Compound; Symmetry; System; Theory; Remark; Result
orthorhombic Y2Se3; Fddd; (1 0 3) facet, Y2Se3 termination above Y2Se3; r2SCAN+rVV10; -; surface energy 0.62 J/m²
tetragonal ordered RhIn0.75Ga0.25; P4/mmm; (0 0 1) facet, half a layer of In termination above Rh and In; r²SCAN; -; tensile surface stress averaged over directions -0.6 N/m
Ge-fresnoite (TiBa2Ge2O8); P4bm; (1 1 0) facet, half a layer of O termination above Ba, from the bulk band edges; r²SCAN; -; ionization potential 6.21 eV
zinc-blende GaP; -; P-vacancy-assisted migration of P-site N, 1- charge state; r²SCAN; -; "migration barrier (in all three dimensions) 2.41 eV; top of the highest hop in which the guest moves 2.30 eV"
rhombohedral SnZnF6; R-3; -; r²SCAN; -; theoretical band gap 4.65 eV
alumotantite (TaAlO4); -; Si_Al; r2SCAN with HSE06 band edges; further charges may be stable; "unpaired electrons (charge +1) 0.00; unpaired electrons (charge 0) 1"
cubic TiZrBa2O6; Fm-3m; (1 1 0) facet, 2 O termination above Ba2ZrTiO2; r²SCAN; -; outer atoms move out from slab middle (O) -0.16 Å
MgCdTe2; Pm; (101) surface, ending in CdTe (out of MgCdTe2) over MgCdTe2, from the bulk band edges; r2SCAN+rVV10; -; ionization potential 5.08 eV
α-SnS; Pnma; (1 0 0) facet, Sn termination above S; r2SCAN+rVV10; -; outer atoms move out from slab middle (Sn) -0.03 Å
cubic SrHfO3; Pm-3m; (210) surface, ending in half a plane of SrO over HfO2, from the bulk band edges; r²SCAN; -; electron affinity 0.41 eV
tetragonal Sr4As2O; I4/mmm; C_As; r2SCAN+rVV10 with HSE06 band edges; -; "unpaired electrons (charge +1) 2; unpaired electrons (charge 0) 1; unpaired electrons (charge -1) 0.00"
LaSc0.5Pd0.5O3; Pnma; random solid solution; HSE; -; theoretical band gap 1.08 eV
monoclinic ZnCu2SiTeS3; Cm; F_Te; r2SCAN with HSE06 band edges; further charges may be stable; "transition level above valence band (+1/-1) 1.43 eV; transition level below conduction band (+1/-1) 0.41 eV"
triclinic ReCaBa2O6; P-1; (2 1 1) facet, O termination above O and Ba2CaReO2; r²SCAN; -; outer atoms move out from slab middle (O) -0.23 Å
Sr8PtSi2O14; C2; (100) surface, ending in O over O and Sr; r²SCAN; -; "empty surface states below conduction bottom 0.11 eV; tensile surface stress averaged over directions 0.5 N/m"
monoclinic ZrO2; P21/c; Al on Zr's site next to Ge on Zr's site; HSE; -; "binding energy (positive if they attract) (Fermi level at mid-gap) 0.29 eV; binding energy (positive if they attract) (Fermi level at the conduction band's bottom) 0.05 eV; binding energy (positive if they attract) (between neutral defects) 0.42 eV"